HSE06 predicts that SrV10O15 (Cmce) (+1% uniaxial strain along [010]) (remark: doubtful) has a net moment of 0.2 μB/atom.
rVV10 predicts that C48H20I4 (P-1) has an energy of formation of 0.0 eV/atom.